crystal  functional  breaking Cu-Cl bond distance at the TS [Å]  d$_{TS}$(Al-Cl), forming bond [Å]  imaginary frequency of the transition state (magnitude, rigid slab) [cm^-1]  q$_{Bader}$(ads) at the TS [e]  ZPE difference between transition state and initial state [eV]
AlH$_3$* + CuCl* -> AlH$_3$Cl* + Cu* on Al/Cu-terminated θ CuAl$_2$ (101)  rev-vdW-DF2  3.15  2.58  35  -2.08  -0.01